[BLYP] AlInSe3, neutral selenium-site vacancy (next to 3 Al) in a sheet, 45-atom simulation cell (remark: doubtful): electron affinity = 5.41 eV
[HSE] monoclinic Sn2AgAs3 [Cc], (010) facet, 12.8-Å-thick slab: electron affinity = 4.52 eV
[GGA-PBEsol] monoclinic In5S7 [C2/m], (110) facet, 7.2-Å-thick slab: electron affinity = 4.86 eV
[BEEF-vdW] AlBNP [P3m1], (11-20) surface, 6.3 Å film: electron affinity = 3.53 eV
[r2SCAN+D3(BJ)] rhombohedral BiSbSe2Te [R3m], nanosheet, 1 monolayer: electron affinity = 4.65 eV
[GGA-PBEsol] orthorhombic HgCaSrAs2 [Cmc21], (010) facet, 17.0-Å-thick slab: electron affinity = 2.49 eV
[DFT-LDA] Sn2S3Te, nanosheet: electron affinity = 5.61 eV
[HSE] orthorhombic BaSrCdPBi [Cmc21], (100) facet, 6.9-Å-thick slab: electron affinity = 3.10 eV
[HSE] cubic MnRbFrF6 [F-43m], (110) facet, 12.5-Å-thick slab: electron affinity = 3.72 eV
[GGA-PBEsol] cubic PtBaGe [P213], (001) facet, 6.7-Å-thick slab: electron affinity = 3.02 eV
[r²SCAN] rhombohedral AlGa2B2As5 [R3m], (11-20) facet, 3.7-Å-thick slab: electron affinity = 3.91 eV
[GGA-PBEsol] rhombohedral VZnLa2O6 [R-3], (11-20) facet, 8.4-Å-thick slab: electron affinity = 3.61 eV